| compound | system | theory | remark | result |
|---|---|---|---|---|
| the reaction HCHO* → HCO* + H* on Ru(0001) precovered with 9.8 CO per nm² | 1.02 nm² cell | optB88-vdW//rev-vdW-DF2 | the same calculation in rev-vdW-DF2 missed its lab check on clean surfaces' barriers | barrier height from the adsorbed reactant to the transition state 0.53 eV; Ea of the reverse step, with the products adsorbed apart as the reference 0.79 eV; ETS(covered) − ETS(clean), both relative to the gas phase 0.50 eV |
| elementary step NHNH* + * → NHN* + H* on Rh(100) | - | r²SCAN+rVV10//rev-vdW-DF2 | the same calculation in rev-vdW-DF2 missed its lab check | barrier height from the adsorbed reactant to the transition state 1.18 eV; transition-state energy relative to the gas-phase reactant -2.29 eV |
| the reaction Ir(MeCp)(cod)* → Ir(cyclo[C(CH2)CHCHCHCH])(cod)* + H* on Ir(211) precovered with 5.5 H per nm² | 1.82 nm² cell, cod: 1,5-cyclooctadiene | rev-vdW-DF2 | this method missed its lab check on clean surfaces' barriers; an adsorbate's ring lies on the surface, and has nearly left its metal; the barrier may be far too high, as the path may not begin at the reactant's lowest pose | barrier height from the adsorbed reactant to the transition state 0.78 eV |